Calculated properties

| Crystal | Case | Functional | Remark | Log10 of the forward rate constant in s⁻¹ (200 °C) | Log10 of the forward rate constant in s⁻¹ (300 °C) | Log10 of the forward rate constant in s⁻¹ (400 °C) |
|---|---|---|---|---|---|---|
| reaction Rh(cod)(Cp)* → Rh(cod)* + (Cp)* on Rh(211) precovered with 7.9 O per nm² | 1.78 nm² cell, cod: 1,5-cyclooctadiene | harmonic transition-state theory on optB88-vdW//rev-vdW-DF2 | the same calculation in rev-vdW-DF2 missed its lab check on clean surfaces' barriers; the surface itself rearranges; the layer rearranges into a higher form than its reference, and a lower one may exist; an adsorbate's ring lies on the surface, and has nearly left its metal; may be too fast, as any rise to the separated fragments isn't counted | 13.0 | 13.1 | 13.1 |